r2SCAN meta-GGA gives AuPb₂Pt in #166 a DOS within ~0.2 eV of EF of 0.409 states/eV per atom, an average vF of 10.86 10⁵ m/s and a relative total energy (P3̄m1 phase taken as zero) of 100.1 meV atom⁻¹.
HSE06 hybrid DFT gives NbPd₆V in #187 a DOS within ~0.2 eV of EF of 0.292 states/eV per atom, a spin polarization near the Fermi level of 36.66 % and a highest spin moment of any atom of 2.206 Bohr magnetons.
DFT (PBEsol) gives TaVNi6 in Pmm2 (+2.4% biaxial strain in the (010) plane) a DOS within ~0.2 eV of EF of 0.761 states/eV per atom, a strain energy Es of 17.23 meV atom⁻¹ and an average in-plane normal stress (+ tensile, − compressive) of 9.968 GPa.
optB88-vdW gives Ni₂PtSn₄ in #166 a DOS within ~0.2 eV of EF of 0.363 states/eV per atom.